Simulation summary

AuAgZnIn [F-43m] by DFT (PBEsol) => lowest optical phonon at the zone centre (negative if imaginary) 82.17 cm⁻¹
WO2 [C2/c] by HSE06+D3(BJ) => theoretical band gap 0.00 eV